First-principles data

Task: estimate the HISS result for the F-decorated V_N near the interface between Si3N4 and the polar GaN surfaces (d = 3.9 Å into GaN, interface 1: Ga-polar GaN(0001)/Si3N4) (remark: one site in one model; the same calculation in HSE06 missed its lab check).
Answer: thermodynamic charge-state transition energy (+2/0) from the valence band top of GaN 3.00 eV

Task: estimate the HSE result for an N vacancy with added O near the interface of SiO2 on GaN(1-100) (0.5 Å into the GaN from interface 1) (remark: one site in one model; this method missed its lab check).
Answer: thermodynamic charge-state transition energy (+1/-1) from the valence band top of GaN 2.94 eV

Q: What does HSE give for an Al vacancy near the interface of pseudomorphic Al0.5Ga0.5N on GaN(0001) (1.6 Å into the Al0.5Ga0.5N from interface 1, the Ga face, (0001), of GaN against Al0.5Ga0.5N, at a site bonded to 4 N) (remark: one site in one model; a metastable level; a broken-symmetry spin state; this method missed its lab check)?
A: The thermodynamic charge-state transition energy (+1/0) from the valence band top of GaN is 0.68 eV, the Ec − E(+1/0), GaN is 2.53 eV, the thermodynamic charge-state transition energy (+1/0) from the valence band top of Al0.5Ga0.5N is 1.00 eV and the Ec − E(+1/0), Al0.5Ga0.5N is 3.14 eV.

Task: estimate the TASK result for V_O near the Al2O3/GaN(0001) interface (Al2O3/GaN interface #1 (Ga-polar, (0001)), 2.7 Å on the amorphous Al2O3 side) (remark: one site in one model; one charge is only metastable; includes a wider rearrangement of the stack; the carrier is trapped on other atoms nearby; a lower structure may be missing; the same calculation in HSE06 missed its lab check).
Answer: thermodynamic charge-state transition energy (+2/+1) from the valence band top of GaN 3.45 eV

Q: What does TASK give for V_O near the Al2SiO5/GaN(0001) interface (2.5 Å deep in amorphous Al2SiO5, from the N-face GaN(000-1) interface (no. 2), at a site with bonds to 1 Al and 1 Si) (remark: one site in one model; a metastable level in HSE06; not converged with the cell's size; the same calculation in HSE06 missed its lab check)?
A: The thermodynamic charge-state transition energy (+1/0) from the valence band top of GaN is 1.79 eV.